DFT results

| Formula | Space group | System | Functional | Remark | Result | expt. |
|---|---|---|---|---|---|---|
| YBr₃ | R-3 | sheet, 2 ML | r2SCAN+D3(BJ) | - | ionization potential 7.87 eV | - |
| PtGe2 | Pnnm | - | HSEsol | - | calculated Eg 0.00 eV | band gap 0 eV (metallic, no gap) |
| Hf₅FeSb₂ | C2/c | - | PBEsol | - | density of states N(E) averaged over approximately EF ± 0.4 eV 0.984 states/eV per atom | - |
| Ba₂SrS₃ | P-3m1 | (10-10) slab, film 3.8 angstroms in thickness | PBEsol | - | calculated Eg^dir 1.453 eV | - |
| FeCo₂Ni₂ | R-3m | (0001) slab, film 10.1 angstroms in thickness | r²SCAN | - | magnetic moment 1.63 μB per atom | - |
| AlGa₃P₂Sb₂ | Pm | - | r²SCAN | - | cell volume per atom 24.3 Å^3/atom | - |
| RbNa₂Bi | Pmmn | (100) slab, film 10.9 angstroms in thickness | r²SCAN | - | CBM depth below vacuum 2.81 eV | - |
| CuInGa3 | P21/m | (100) surface, 11.9 Å film | LDA | doubtful: it includes the strain energy of another functional's geometry | surface energy γ 0.91 J/m2 | - |
| PdAu4SnAs2 | Immm | - | PET-MAD-S 1.6 (machine-learned potential) | - | bulk modulus K 107 GPa | - |
| Ga2AlBAs4 | P-42m | Ge substituting for Al, 1 in 8 | r²SCAN | - | lattice constant a 5.479 Å; c lattice constant 5.434 Å; mean distance between the dopant and its 4 nearest neighbours 2.458 Å; atomic volume change ΔΩ/Ω0 0.447 % | - |
| NiGe₄ | P4/nbm | (101) slab, film 3.8 angstroms in thickness | PBEsol | - | mean NN distance 2.332 Å; separation of the film's two opposite outermost atomic planes 2.299 Å; shortest interatomic distance d_min 2.319 Å | - |
| Ti₁₀Sn₇ | P-31m | - | r²SCAN | - | cell volume per atom 19.1 Å^3/atom | - |
| SrCa₃Cd₄P₆ | Cm | - | r²SCAN | - | calculated Eg 0.90 eV | - |
| Mg2AuIn | P4/mmm | - | optB88-vdW | - | density of states N(E) averaged over approximately EF ± 0.4 eV 0.341 states/eV per atom | - |
| Si₂Te | - | neutral V(Si) center (next to 4 Si) in a sheet, simulation box of 24 atoms | HSE06 | doubtful | work function Φ 4.78 eV | - |
| LaIrSbO₆ | P312 | N(O) center, 1 of 18 replaced | SevenNet-0 (machine-learned potential) | - | energy of substitution 3.43 eV | - |